| Formula | Symmetry | Case | Theory | Maximum long-time d-shell magnetic moment in the paramagnetic phase [μ_B] | Instantaneous d-shell moment (maximum over sites) [μ_B] |
|---|---|---|---|---|---|
| layered LiMoO2 | R-3m | neutral Li-on-Mo antisite, 28-atom cell | PBEsol+DMFT | 0.081 | 1.618 |
| Mg<sub>4</sub>IrRhSn<sub>2</sub> | P-6m2 | Co<sub>Rh</sub> center, 1 out of 4 | PBEsol+DMFT | 0.344 | 1.348 |